{"formula": "second transition state in the aqueous cleavage of the Si-O bond of Si(CH3)(OH)2-OSiH3 (a cluster model of a low-k organosilicate) by acid hydrolysis with H3O⁺", "case": "1 further explicit water, etchant at 1 mol/L, associative path; at this point: Si-O breaks and H transfer", "xc": "ωB97M-V/SMD//B3LYP-D4", "WBI of the Si–O bond to the leaving group": 0.21, "IAO partial charge of the central Si [e]": 1.82, "leaving-oxygen IAO charge [e]": -0.84}
{"formula": "the second transition state in the aqueous cleavage of the Si-O bond of Si(OH)2F-OSiH3 (a cluster model of SiO2) by OH⁻", "case": "4 further explicit waters, etchant at 1 mol/L, associative path; at this point: Si-O breaks", "xc": "ωB97M-V/SMD//B3LYP-D4", "WBI of the Si–O bond to the leaving group": 0.19, "IAO partial charge of the central Si [e]": 1.95, "leaving-oxygen IAO charge [e]": -1.05}
{"formula": "first transition state in the aqueous cleavage of the Si-O bond of Si(OH)F2-OH by H2PO4⁻", "case": "3 further explicit waters, etchant at 1 mol/L, associative path; at this point: Si-O forms", "xc": "ωB97M-V/SMD//B3LYP-D4", "WBI of the Si–O bond to the leaving group": 0.75, "IAO partial charge of the central Si [e]": 2.00, "leaving-oxygen IAO charge [e]": -0.91, "Si-O Wiberg bond order (forming bond)": 0.22}
{"formula": "the second transition state in the aqueous cleavage of the Si-O bond of Si(CH3)(OH)2-OSiH3 (a cluster model of a low-k organosilicate) by H3PO4", "case": "4 further explicit waters, etchant at 1 mol/L, associative path; at this point: Si-O breaks and H transfer", "xc": "ωB97M-V/SMD//B3LYP-D4", "WBI of the Si–O bond to the leaving group": 0.38, "IAO partial charge of the central Si [e]": 1.77, "leaving-oxygen IAO charge [e]": -0.93}
{"formula": "third transition state in the aqueous cleavage of the Si-O bond of Si(NH2)2(OH)-OSiH3 (a cluster model of silicon oxynitride) by H3PO4 with H3O⁺", "case": "3 further explicit waters, etchant at 1 mol/L, its parts already together, associative path; at this point: H transfer", "xc": "ωB97M-V/SMD//B3LYP-D4", "WBI of the Si–O bond to the leaving group": 0.74, "IAO partial charge of the central Si [e]": 1.85, "leaving-oxygen IAO charge [e]": -1.01}
{"formula": "first transition structure for hydrolytic scission of the Si-O bond of Si(OH)2F-OSi(OH)3, a molecular model of SiO2, in water", "case": "no further explicit waters, etchant at 1 mol/L, associative path; at this point: Si-O forms", "xc": "ωB97M-V/SMD//B3LYP-D4", "WBI of the Si–O bond to the leaving group": 0.69, "IAO partial charge of the central Si [e]": 1.97, "leaving-oxygen IAO charge [e]": -1.02, "Si-O Wiberg bond order (forming bond)": 0.21}
{"formula": "third transition state in the aqueous cleavage of the Si-O bond of SiH(OSiH3)2-OSiH3 (a cluster model of hydrogen silsesquioxane) by HF2⁻", "case": "3 further explicit waters, etchant at 1 mol/L, associative path; at this point: Si-O breaks", "xc": "ωB97M-V/SMD//B3LYP-D4", "WBI of the Si–O bond to the leaving group": 0.23, "IAO partial charge of the central Si [e]": 1.68, "leaving-oxygen IAO charge [e]": -0.89}
{"formula": "the first intermediate in the aqueous cleavage of the Si-O bond of SiF-O at a corner of the prism Si6O9, on the edge between its two triangles, whose other corners bear H (a cluster model of SiO2) by HF2⁻", "case": "3 further explicit waters, etchant at 1 mol/L, associative path; at this point: adduct", "xc": "ωB97M-V/SMD//B3LYP-D4", "WBI of the Si–O bond to the leaving group": 0.64, "IAO partial charge of the central Si [e]": 1.96, "leaving-oxygen IAO charge [e]": -1.01}